Calculated properties

compound, symmetry, system, experimental value, functional, remark, result
Sc2NiIn, P4/mmm, -, -, DFT-LDA, without LO-TO splitting, top optical phonon 261 cm-1
TiMo3C2P2, P3m1, -, -, r2SCAN meta-GGA, -, density of states within about 0.2 eV of the Fermi level 0.481 states/eV per atom
TiPdAu, I4mm, "-1.5% biaxial strain in the (110) plane, other dimensions held", -, DFT (PBEsol), without LO-TO splitting, top optical phonon 235 cm-1
Na2TiO3, Imm2, -, "Na2TiO3 (phase not stated): formation enthalpy = -380 kcal/mol, or -2.746 eV/atom (298 K)", r2SCAN meta-GGA, -, energy of formation -2.7 eV/atom
CaLaCu4, Imm2, -, -, DFT (PBEsol), -, lowest optical phonon at the zone centre (negative if imaginary) 90.33 cm⁻¹
Ru2CuAl, Fm-3m, -, -, PET-OMat-S (machine-learned potential), -, volume 13 Å³/atom
Li3CoO4, Cmmm, on the lattice of Li3IrO4, -, OFR2, -, net moment 0.2 μB/atom
Ti4TaCu3, P4/mmm, -, -, MACE-MPA-0 (machine-learned potential), -, volume 15 Å³/atom
RbBrF6, R-3m, "+3% biaxial strain in the (10-10) plane, other dimensions held", -, TPSSh, -, calculated band gap 5.0 eV
In3GaSb2As6, P3m1, on the lattice of In3GaAl2As6, -, r2SCAN+D4, -, calculated band gap 0.0 eV
Hf2Ta2C3, I4/mmm, -, -, SevenNet-0 (machine-learned potential), -, volume 13 Å³/atom
ScNiGe, P63mc, -, -, PBEsol+DMFT, -, calculated band gap 0.0 eV